DFT results

* Ge2S4SbScSe (Cm): DFT (LDA) (remark: doubtful: it includes the strain energy of another functional's geometry) mixing energy relative to ScGe2SbSe5 and ScGe2SbS5 in the Cm structure 8.670 meV atom⁻¹